Computed values

crystal, space group, system, method, separation of the gallium–arsenic neighbours most extended by the load when sheared to 0% strain [Å], separation of the gallium–arsenic neighbours most extended by the load when sheared to 1.4% strain [Å], separation of the gallium–arsenic neighbours most extended by the load when sheared to 3.5% strain [Å], separation of the gallium–arsenic neighbours most extended by the load when sheared to 7% strain [Å], separation of the gallium–arsenic neighbours most extended by the load when sheared to 10.5% strain [Å], separation of the gallium–arsenic neighbours most extended by the load when sheared to 14% strain [Å]
GaAs, F4̄3m, "ordered alloy formed by replacing 1 out of every 8 Ga atoms with Mg, neutral Ga7MgAs8 cell of symmetry F-43m, in shear on (111) along [11-2], other stresses relaxed", DFT-r2SCAN, 2.487, 2.491, 2.497, 2.506, 2.517, 2.527